Calculated properties

Q: What does DFT (r2SCAN) give for SnSF [P213]?
A: The atomic volume is 19.2 Å^3/atom.

Task: estimate the optB86b-vdW result for AlTiTe [P4/nmm].
Answer: atomic volume 19.8 Å^3/atom